Simulation summary

Crystal	Symmetry	System	Theory	Change in volume [%]
trigonal TaC (tantalum monocarbide)	P3m1	under 8 GPa pressure	PBEsol	-3.165
hexagonal ReSSe	P63mc	under 4 GPa pressure	PBE+D3(BJ)	-5.972
tetragonal ordered Ge0.5Sn0.5S0.5Te0.5	P4/mmm	under 1 GPa pressure	r2SCAN	-1.794
rhombohedral Ir3La	R-3m	under 8 GPa pressure	r2SCAN	-3.579
rhombohedral MoLiSO	R3m	under 15 GPa pressure	PBEsol	-10.67
trigonal LaYO3 (lanthanum yttrium oxide)	P3m1	under 2.5 GPa pressure	PBEsol	-1.857
BaPbZr2O6	P4/mmm	at 6 GPa	PBEsol	-3.295
rhombohedral Ga2Se3 (digallium triselenide)	R-3c	under 2 GPa pressure	PBEsol	-2.505
tetragonal Al2YLuO6	P4/mmm	under 16 GPa pressure	PBEsol	-6.213
MgZnAsF	P3m1	at 6 GPa	PBEsol	-10.04
tetragonal NaRbO	P4/nmm	under 6 GPa pressure	PBEsol	-18.89
hexagonal ordered W0.5Mo0.5S2	P-6m2	under 4 GPa pressure	PBE+D3(BJ)	-5.711
rhombohedral AgZrTeSe	R3m	under 4 GPa pressure	PBEsol	-4.803
rhombohedral antimony	-	under 4 GPa pressure	PBE	-8.923
FePt2Ni	P4/mmm	at 4.5 GPa	PBE	-2.002
Cu2PI	P-6m2	at 1.5 GPa	PBE+D3(BJ)	-3.330
hexagonal Cd3B2Pb3C2	P-6m2	under 16 GPa pressure	PBE	-15.23
tetragonal ordered InTe0.5Se0.5	P4/mmm	under 3 GPa pressure	r2SCAN	-5.484
trigonal GeBi4Te7	P-3m1	under 2 GPa pressure	rev-vdW-DF2	-4.725
tetragonal LuTaO4 (lutetium tantalate)	P-4m2	under 3 GPa pressure	PBEsol	-1.455
alpha-sodium disulfide	P-62m	under 1 GPa pressure	PBE	-3.383
tetragonal Sn2CaPbO6	P4/mmm	under 8 GPa pressure	PBE	-4.750
hexagonal Rh5B4	P63/mmc	under 4 GPa pressure	PBEsol	-1.399
hexagonal ZnSnS2	P-6m2	under 1.5 GPa pressure	rev-vdW-DF2	-6.341